First-principles data

compound & space group & system & method & remark & result \\
\hline
orthorhombic HfO2 & Pca21, no. 29 & N–C defect pair (N_O–C_O), global-minimum configuration found for each charge state & HSE06 hybrid DFT & not checked against measurements & relaxation volume (charge state +1, electron reservoir at the VBM) 5.3 Å³; ΔV_rel (q = +1, EF = EC) 6.7 Å³; linear strain dependence of the formation energy under in-plane biaxial tension on (001), defect charge +1, Fermi level pinned at the valence band edge -299 meV/%; strain derivative of the defect formation energy under uniaxial tension along [100], charge state +1, Fermi level at the VBM -139 meV/% \\
Si40C44H60 model of a-SiC:H at 42 at% H & - & reaction Si-H + HBr → Si-Br + H2 of one molecule with one Si-H bond, one typical site, r(Si–H) = 1.49 Å, CN of attacked Si = 2 H + 2 C, CN of leaving H = 1 Si & r2SCAN+rVV10 & barely checked against measurements; the glass is a bond-switching model; probably about 0.2 eV too low, to judge by coupled cluster on molecules & relative TS energy ΔETS (w.r.t. the gas-phase reactant and guest-free glass) 1.52 eV; barrier height from the molecule's lowest-energy configuration adjacent to the bond 1.13 eV \\
Ge (Fd-3m) with Cd on 3.12% of the Ge sites (1.4×10²¹ cm⁻³) & - & periodic array of neutral dopants, at the undoped r2SCAN lattice, no spin-orbit coupling, conduction band edge taken at L & HSE06 on r2SCAN geometries & not checked against measurements & CBM-referenced Gamma-valley energy of the dopant-free host -0.047 eV; change in Γ-valley energy upon doping, measured from the conduction band edge 0.010 eV; EΔ − E_CBM (undoped, valley at k = 0.81 kX) 0.323 eV; dopant-induced change in the offset from the band edge of the conduction valley at 0.81 of the Γ–X line 0.000 eV \\
RhH(PF3)3···HI precursor complex on the gas-phase oxidative-addition pathway to RhH2I(PF3)3 & - & in the singlet electronic state & ωB97X-D3(BJ) & - & length of the I–H bond that is cleaved in the reaction 1.61 Å; Mayer bond order of the I–H bond broken in the reaction 0.96; distance between the Rh and I atoms that become bonded in the reaction 2.72 Å; bond order (Mayer) of the Rh–I bond formed on going from reactants to products 0.53; distance between the Rh and H atoms that become bonded in the reaction 3.43 Å; bond order (Mayer) of the Rh–H bond formed on going from reactants to products 0.00 \\
rutile TiO2 supercell (8 formula units) with 1 La substituting for Ti and 1 F for O & - & most stable configuration found, cell and ions fully relaxed, P1 symmetry, ideal rutile axes (a ≤ b) & r2SCAN+rVV10 & this method missed its lab check; the rutile cell is partly reconstructed; the cell is polar, so this may be a frozen ferroelectric's response; undoped rutile TiO2 comes out much too soft & soft-mode fraction of the ionic dielectric tensor component ε_ion,aa 0.26; Δε_soft/ε_ion along b 0.22 \\
In-Sn-O in the amorphous phase, cation composition In:Sn = 9:1 & - & - & r2SCAN meta-GGA & a learned potential made the glass & mean indium–oxygen bond length 2.195 Å; mean tin–oxygen bond length 2.083 Å \\
Rh at one Si site 2.7 Å deep in the Si-terminated hexagonal MoSi2(10-11) slab & - & - & BEEF-vdW on rescaled rev-vdW-DF2 geometries & the same calculation in rev-vdW-DF2 missed its lab check on pure metals & substitution energy of Rh for Si relative to bulk Rh and bulk Si 0.94 eV; E_seg (vs. equivalent site 4.5 Å deep, negative when this site is preferred) -0.53 eV \\
a-InGaZnO4 (6.9 OH/nm²) & - & band of the rock of CH3 bonded to C (mixed with the skeletal bend at Al bonded to C and three O; the 4th highest in wavenumber of 4 such; one mode per cell) at the reacting site before the step O-AlMe(OiPr)* + H2O → O-Al(OH)(OiPr)* + CH4 (earlier: AlMe2(OiPr) monomer binds at O-H and loses Me as CH4), lateral cell size 1.2 nm² & DFT (PBEsol) & not checked against measurements; one small patch, and a learned potential made the glass; rough, from few k-points & absolute IR intensity A per cell (E ∥ surface, both directions summed) 84 km/mol \\